Calculated properties

Within r2SCAN+rVV10//rev-vdW-DF2, the reaction SiH3N(CH3)2* → SiH2N(CH3)2* + H* on Si-terminated PtSi(011) (axes b < a < c) precovered with 3.8 N(CH3)2 per nm² (1.58 nm² cell) (remark: the same calculation in rev-vdW-DF2 missed its lab check on clean surfaces' barriers) is found to have an activation barrier relative to the adsorbed reactant of 0.30 eV.

Within HSE06 ΔSCF, an Al atom (bonded to 3 O at 1.78 to 1.83 Å and 1 Al at 2.66 Å; 1.5 Å from the defect's centre; 4.7 Å into the amorphous Al2O3 from the interface) at an O vacancy (charge 0; 5.1 Å into the amorphous Al2O3 from the interface) in a stack of amorphous HfO2 on amorphous Al2O3 (remark: atoms' shifts narrowly missed their lab check; one small model of the interface; the frozen core made Al's shifts 12% off in test molecules) is found to have an Al 2p chemical shift from the average binding energy in the bulk-like region of the amorphous Al$_{2}$O$_{3}$ in the absence of the defect of -1.09 eV.

The reaction Ti(NMe2)4 → Ti(NMe2)3* + NMe2* (dissociative adsorption) on bare InP film surface, (110) orientation (1.47 nm² cell) was studied in ωB97M-V//r2SCAN+rVV10 (remark: not checked against measurements), where its adsorption energy of the reactant before it reacts (negative values mean binding) equals -1.70 eV and its overall reaction energy, from the separated reactants to the product equals -1.18 eV.

Within r2SCAN ΔSCF, a complex of beryllium replacing gallium and a nitrogen-site vacancy in wurtzite gallium mononitride (charge 0, atom: N with 1 Be at 1.70 Å and 3 Ga at 1.95 to 1.97 Å, 1.7 Å from the defect) (remark: such values missed their lab check) is found to have a N 1s XPS chemical shift relative to the defect-free host of -0.23 eV, an initial-state contribution to the N 1s core-level shift relative to the perfect crystal of -0.31 eV and a final-state term of the N 1s CLS (referenced to the defect-free bulk) of 0.08 eV.

A Cl atom (bonded to Ge of the surface; accepting an H bond from O) of reacted ZrCl4 (split into Cl3HOZr (with OH from the slab, on O) and Cl (on Ge)) on Ge(100)-2×1 surface saturated with H–Ge–Ge–OH dimers, all oriented the same way within a row (coverage 0.78 per nm²) was studied in r2SCAN ΔSCF on r2SCAN+rVV10 geometries (remark: not checked against measurements; other products may be lower), where its Cl 2p3/2 binding energy shift relative to Cl bonded to Zr in gas-phase ZrCl$_{4}$ equals -2.57 eV, its initial-state contribution to the Cl 2p3/2 core-level shift relative to Cl bonded to Zr in gas-phase ZrCl$_{4}$ equals -0.62 eV and its core-hole screening part of the Cl 2p3/2 CLS relative to Cl bonded to Zr in an isolated ZrCl$_{4}$ molecule equals -1.95 eV.

Within HSE06 hybrid DFT, Ru on Al's site in wurtzite AlN [P63mc] (charge -2, spin 3/2, about C3v symmetry) is found to have a total spin population on the Al atoms of 0.24 electrons, a total spin population on the N atoms of 0.49 electrons and a total spin population on the Ru atoms of 2.27 electrons.

Within r2SCAN-D4/SMD//B3LYP-D4, the aqueous cleavage of the Ti-O bond of Ti(OH)F2-OTi(OH)3 (a cluster model of TiO2) by HF2⁻ (3 further explicit waters, etchant at 1 mol/L, a path on which the metal first binds the new group) (remark: this method missed its lab check; the change with temperature is unreliable; the metal has fewer neighbors than in many solids, so may react far more easily than its film; the metal may hold too few waters; ωB97M-V's barriers on metals are below measured ones; forms with a further bridge, which can be much lower, were left out) is found to have a log10 of the per-bond transition state theory rate in s⁻¹ at 80 °C in 1 M etchant of 4.1.

Within rev-vdW-DF2, the band of the symmetric N-C stretch of CH3 bonded to N (one mode per cell) at the reacting site after the step SiMe3(NMe2) → SiMe3* + NMe2* on clean (010) surface of the β polymorph of Ga$_{2}$O$_{3}$ (1.4 nm² cell) (remark: the product may have lower forms) is found to have an average bond length for the stretching mode of 1.494 Å.